Simulation summary

DFT-r2SCAN gives the (311) surface plane of Cu (Fm-3m, #225) (slab thickness 16.2 Å, relaxed 1×1 surface cell, interlayer spacing at the cut 1.08 Å, Cu at a depth of 2.05 Å from the outermost atom) an outward displacement from the bulk site of -0.01 Å, a lateral displacement from the bulk site of 0.02 Å, a Bader charge of 0.02 e and a shortest Cu-Cu distance of 2.441 Å.
DFT-r2SCAN predicts that the (100) surface plane of Ru (Fm-3m, #225) (outermost Ru atom of a relaxed 1×1 slab, thickness 17.0 Å, interlayer spacing 1.89 Å at the cleavage plane) (remark: r2SCAN probably overstates the clean faces' magnetism) has an outward displacement from the bulk site of -0.11 Å, a lateral displacement from the bulk site of 0.00 Å, a Bader charge of -0.05 e and a shortest Ru-Ru distance of 2.578 Å.
DFT-r2SCAN gives the (10-10) surface plane of Zn (P6_3/mmc, #194) (slab thickness 15.8 Å, relaxed 1×1 surface cell, interlayer spacing at the cut 1.51 Å, Zn at a depth of 0.14 Å from the outermost atom) (remark: may depend on the slab's thickness) an outward displacement from the bulk site of 0.38 Å, a lateral displacement from the bulk site of 0.31 Å, a Bader charge of 0.02 e and a shortest Zn-Zn distance of 2.608 Å.
DFT-PBEsol gives the close-packed B-type step (triangular microfacet) on the (111) surface of Al3Sc (L12 structure, unreconstructed, one layer high, from the vicinal (221) surface with terraces 8.3 Å wide, lowest-energy edge termination in PBEsol at midway chemical potentials, whose least coordinated atom is Sc with 7 neighbours, with 0.33 more Sc atoms per period than the crystal and its terraces would have, for the Sc atom with 9 neighbours within 3.46 Å) an outward displacement from the bulk site (normal to the vicinal surface) of 0.01 Å, a mean change in its bond lengths from the bulk of -0.2 % and a centre of its occupied d states (relative to the Fermi level) of -1.45 eV.
DFT-r2SCAN gives the (-201) surface plane of Ga2O3 (C2/m, #12) (β-gallia-type structure, axes b < c < a, β = 104°, 18.8 Å slab, relaxed in the 1×1 cell, a corrugated cut whose sides interlock by 0.03 Å, with Ga outermost on both sides, for the O atom 0.42 Å below the outermost atom) an outward displacement from the bulk site of 0.07 Å, a lateral displacement from the bulk site of 1.00 Å, a Bader charge of -1.28 e and a shortest O-Ga distance of 1.838 Å.
DFT-PBEsol gives the type A step (close-packed edge, {100}-type riser) between (111) terraces of NiSi2 (fluorite structure, unreconstructed, terrace ending in a whole Si-Ni-Si layer, one layer high, from the vicinal (335) surface with terraces 12.1 Å wide, third lowest-energy edge termination in PBEsol at midway chemical potentials, whose least coordinated atom is Ni with 4 neighbours, with 1 fewer Si atom per period than the crystal and its terraces would have, mean over the Si atoms with 6 neighbours within 2.80 Å) an outward displacement from the bulk site (normal to the vicinal surface) of -0.11 Å and a mean change in its bond lengths from the bulk of -2.0 %.
DFT-PBEsol predicts that the open [11-2] step on the (111) surface of CoSi2 (C1 (fluorite), unreconstructed, vicinal plane: (153), terrace: 5.6 Å wide with a complete Si-Co-Si top layer, step: one layer high, edge: most stable in PBEsol at the centre of the chemical potential window, lowest coordination number: 5 (Si), excess over bulk and terraces: 1 Si per period, site: Co with coordination number 7 within 2.76 Å) has an outward displacement from the bulk site (normal to the vicinal surface) of 0.06 Å, a mean change in its bond lengths from the bulk of 0.0 % and a centre of its occupied d states (relative to the Fermi level) of -2.21 eV.
DFT-PBEsol gives the ledge along [010] on the (100)-oriented surface of Ir (Fm-3m, #225) (unreconstructed monatomic step, vicinal (501) surface, terrace width 9.6 Å, Ir atom with coordination number 6 (cutoff 3.25 Å)) an outward displacement from the bulk site (normal to the vicinal surface) of -0.18 Å, a mean change in its bond lengths from the bulk of -3.4 % and a centre of its occupied d states (relative to the Fermi level) of -2.71 eV.